Calculated properties

Compound & System & Method & Remark & Transition-state energy relative to the separately adsorbed reactants [eV] \\
\hline
reaction of adsorbed MoBr with adsorbed H to give adsorbed Mo and adsorbed HBr on the (110) surface of molybdenum & - & RPBE//rev-vdW-DF2 & only an estimate, as no saddle converged; the top lies below the separated reactants or products & 1.86 \\
conversion of surface-bound cyclo[C(CC)CCHCCHCH] to cyclo[C(CC)CCCCHCH] by O adatoms, with OH* as co-product, on Ru(101̄1) & - & rev-vdW-DF2 & this method missed its lab check & 1.62 \\
reaction Ir(chd)* + O* → Ir(cyclo[CH2CHCHCHCHCH])* + OH* on Ir(211) & chd: 1,3-cyclohexadiene & optB88-vdW//rev-vdW-DF2 & the same calculation in rev-vdW-DF2 missed its lab check & 1.40 \\
Rh(CH₂CHCH₂)₂ + H → Rh(CH₂CHCH₂) + CH₃CHCH₂ reaction with all species adsorbed on Rh(211) & - & r2SCAN+rVV10//rev-vdW-DF2 & the same calculation in rev-vdW-DF2 missed its lab check; the saddle is only one stage's, and another may be higher; DFT didn't follow the whole path; an earlier saddle may be higher; the slab's lower magnetic state isn't used & 0.84 \\
the reaction Ta(CH3)3Cl* + AlH(CH3)2Cl* → Ta(CH3)4Cl* + AlH(CH3)Cl* on Al-terminated Al3Ta(110) & - & optB88-vdW//rev-vdW-DF2 & the same calculation in rev-vdW-DF2 missed its lab check; close to its periodic image, so may depend on the cell's size & 1.98 \\
WCl₆ + B → WCl₅ + BCl reaction with all species adsorbed on W(110) & - & RPBE//rev-vdW-DF2 & only an estimate, as no saddle converged; further bonds break past the saddle & 0.55 \\
SiH₄(a) + Cl(a) → SiH₃(a) + HCl(a) on tetragonal MoSi₂(112) (Si-terminated) & - & r2SCAN+rVV10//rev-vdW-DF2 & the same calculation in rev-vdW-DF2 missed its lab check & 1.52 \\
the reaction cyclo[CH(O)CH2CHCHCHCH2CH2CH]* + O* → cyclo[CH(O)CH2CHCHCHCHCH2CH]* + OH* on Cu(111) & - & optB88-vdW//rev-vdW-DF2 & the same calculation in rev-vdW-DF2 missed its lab check & 0.58 \\